Task: estimate the r2SCAN meta-GGA result for a (010) slab of ordered Cs0.5K0.5PtO2 [Amm2] (7.6 Å film).
Answer: specific surface energy 0.17 J/m^2

Q: What does rMS-RPBEl give for a (100) slab of MgGa2Al2 [I4/mmm] (8.2 Å film) (remark: doubtful)?
A: The DOS near E_F (about ±0.2 eV) is 0.357 states/eV per atom.

Task: estimate the r2SCAN meta-GGA result for MnCo3Al2 [P4/mmm].
Answer: length of lattice vector a 2.852 Å and unit-cell parameter c 8.484 Å

Task: estimate the PET-OMat-S (machine-learned potential) result for Ta2W3CrN6 [C2/m].
Answer: volume per atom 10.1 Å³/atom

Q: What does HSEsol give for Ru_Ni^× in RuIr6Ni [P4/mmm] (32-atom cell)?
A: The DOS near E_F (about ±0.4 eV) is 0.736 states/eV per atom.

Q: What does SOGGA give for Sc3Ir2Co [P-3m1] (remark: doubtful: it includes the strain energy of another functional's geometry)?
A: The E_form is -0.76 eV per atom.

Task: estimate the BEEF-vdW result for Se_Br in Sn3Br2I4 [P-3m1] (12.5% Se).
Answer: maximum local spin moment 0.193 μ_B

Task: estimate the HISS result for a (11-20) slab of ordered Hg0.75Zn0.25Te [R3m] (9.1 Å film).
Answer: calculated E_gap 1.78 eV

Task: estimate the HSE06 hybrid DFT result for Cu substituting for Mg in SrMg2N2 [P4mm] (25% Cu) (remark: doubtful).
Answer: calculated largest energy gap near the Fermi level 1.128 eV and calculated gap between the highest occupied and lowest unoccupied levels 1.128 eV

Q: What does DFT-LDA give for orthorhombic CaVO3?
A: The DOS near E_F (about ±0.4 eV) is 0.395 states/eV per atom.

Task: estimate the r2SCAN meta-GGA result for V_Rb^× in CsRbK2OI2 [I4mm] (35-atom cell, from the pure elements).
Answer: formation enthalpy 2.16 eV

Task: estimate the DFT (PBEsol) result for Hf2IrSi2 [P4/mbm].
Answer: C33 279.1 GPa, C44 127.2 GPa, ν_H 0.254, polycrystalline longitudinal sound velocity 5.307 km/s, transverse sound velocity v_t of the polycrystalline aggregate 3.050 km/s and Debye temperature from elastic constants 400.7 K

Q: What does HISS give for a (010) slab of MgCoAs [Pnma] (3.9 Å film)?
A: The ionization potential (IP) is 4.04 eV.

Task: estimate the SevenNet-l3i5 (machine-learned potential) result for V_In^× (4-fold site) in ordered SrAg2In1.5Al0.5 [P-4m2] (30-atom cell, from the pure elements).
Answer: formation enthalpy 0.96 eV

Q: What does DFT (PBEsol) give for MgCdZnTe3 [C2]?
A: The volume per atom is 31.8 Å³/atom.

Q: What does r2SCAN+D3(BJ)-ATM give for Ga_C^× (site 1 of 2) in Hf8Ga2C3N3 [P-3m1] (48-atom cell, from the pure elements)?
A: The formation enthalpy is 4.96 eV.

Q: What does DFT (PBEsol) give for a (100) slab of CoTe2 [C2/m] (9.6 Å film)?
A: The DOS near E_F (about ±0.2 eV) is 0.613 states/eV per atom.

Task: estimate the AM05 result for the (100) surface of LaTi2Rh2 [I4/mmm] (6.4 Å film) (remark: doubtful: it includes the strain energy of another functional's geometry).
Answer: specific surface energy 1.82 J/m^2

Task: estimate the r2SCAN meta-GGA result for a (11-20) slab of CdIn4P4Se [R3m] (6.3 Å film).
Answer: CBM depth below vacuum 4.44 eV

Q: What does DFT (PBEsol) give for MgTiAu4 [P4/mmm]?
A: The C33 is 230.1 GPa, the C44 is 64.98 GPa and the ν_H is 0.408.

Task: estimate the r2SCAN+D3(BJ) result for WMoS3Te [Cm].
Answer: length of lattice vector a 13.16 Å, b 3.256 Å, unit-cell parameter c 5.616 Å, density 7.010 g cm⁻³, mean NN distance 2.452 Å and lattice parameter β (conventional cell) 97.45 degrees

Q: What does HSE06 hybrid DFT give for As_P in Cu2PS4 [I-42m] (1 in 8) (remark: doubtful: it relaxed to a cell whose proportions differ from the given one's by over 8%)?
A: The DOS near E_F (about ±0.4 eV) is 0.509 states/eV per atom.

Task: estimate the DFT (PBEsol) result for a (100) slab of MgZn2Se3 [I-4m2] (8.1 Å film).
Answer: specific surface energy 0.43 J/m^2

Q: What does HSE06 hybrid DFT give for a neutral Al-on-Co antisite in CoAl5 [I4/mcm] (24-atom cell, Co-rich) (remark: doubtful: it includes the strain energy of another functional's geometry)?
A: The formation enthalpy is 2.95 eV.